Computed values

Crystal; Space group; Functional; Lowest zone-center optical phonon frequency (negative if imaginary) [cm-1]
CrIr5; P-62m, #189; SevenNet-l3i5 (machine-learned potential); 97.11
bismuth selenoiodide; P21/m, #11; PET-OMat-S+D3(BJ) (machine-learned potential); 37.50
SrO3; Aea2, #41; MACE-MPA-0+D3(BJ) (machine-learned potential); 82.08
TiTaO4; P21/c, #14; MACE-MPA-0 (machine-learned potential); 43.71